r2SCAN gives Al11Ga2GeB2N16 (Fmm2, no. 42) a cell length a of 12.16 Å, a unit-cell edge length b of 12.36 Å and a unit-cell parameter c of 8.521 Å.
rev-vdW-DF2 gives GaMgSrGe2 (I-4m2, no. 119) a DOS within ~0.2 eV of E_F of 0.308 states/eV per atom.
r²SCAN+D3(BJ) predicts that a neutral In vacancy in YInSe3 (P3m1) (35-atom cell) has a calculated energy of the lowest unoccupied state relative to the highest occupied state of 0.000 eV.
r2SCAN predicts that MoW4Nb2Ta (Pmmm, no. 47) has a DOS within ~0.4 eV of E_F of 0.511 states/eV per atom.
PET-OMat-S (machine-learned potential) predicts that Hg2CdSe2Te (Cmc2_1, no. 36) has a cell volume per atom of 32.5 A^3/atom.
HSE06 gives CuTi6Te2 (P-62m, no. 189) a DOS within ~0.4 eV of E_F of 0.440 states/eV per atom.
r²SCAN+rVV10 gives Al4GaAs2Sb3(010) (Cm, no. 8) (8.4 Å film) an IP of 5.25 eV.
r²SCAN+D3(BJ)-ATM gives neutral interstitial Y in PtYCa2Sr (P4/mmm, no. 123) (30-atom cell, from the pure elements) (remark: doubtful: it includes the strain energy of another functional's geometry) a formation enthalpy of 0.38 eV.